Computed values

We ran HSE06 on Sr2Ba2P2O (space group #139) (biaxially strained by +2% in the (001) plane) and found that its computed energy band gap is 1.31 eV.

We ran PBEsol on MoTi2B2 (space group #127) and found that its ΔEf is -0.73 eV per atom.

We ran evGW@r2SCAN on InSc3N4 (space group #221) (1.5 GPa) and found that its computed energy band gap is 1.23 eV.

We ran GW (G0W0@HSE06) on AlGa3P2Sb2 (space group #35) (under uniaxial strain of +4.5% in the [001] direction, other dimensions fixed) and found that its computed energy band gap is 0.92 eV.

When GaCuRhCa2 (space group #44) (1 GPa) is calculated with r2SCAN, the cell volume per atom is 20.2 A^3/atom.

We ran r2SCAN on Al3In3NP5 (space group #156) (1.5 GPa) and found that its cell volume per atom is 21.0 A^3/atom.

When GaPd2La (space group #166) is calculated with r2SCAN, the cell volume per atom is 20.7 A^3/atom.

We ran PBEsol on WMo3O12 (space group #8) (+2.4% biaxial strain in (001), no Poisson relaxation) (remark: without LO-TO splitting) and found that its maximum zone-center phonon frequency (no LO-TO splitting) is 971 cm^-1.